First-principles data

Q: What does r²SCAN+rVV10 give for KBiIn2Cl6 (space group R3)?
A: The energy above the convex hull is 129 meV atom⁻¹, the cohesive energy is 3.00 eV per atom, the volumetric mass density is 3.68 g/cm3 and the formation energy with SOC is -1.286 eV per atom.